First-principles data

| crystal | space group | system | theory | remark | E_vac − E_VBM [eV] |
|---|---|---|---|---|---|
| carbon dioxide(0001) surface | No. 154 | 4.6 Å thick | PBE | - | 9.24 |
| rock salt strontium monotelluride(001) surface | - | 13.4 Å thick | r²SCAN | - | 4.75 |
| ordered InTe₀.₅Se₀.₅ | No. 8 | freestanding sheet, layer number N = 1 | PBE+D3(BJ) | doubtful | 5.61 |
| Sc3C2F | P-3m1 | (11-20) surface, 9.9 Å film | HSE06 | - | 3.59 |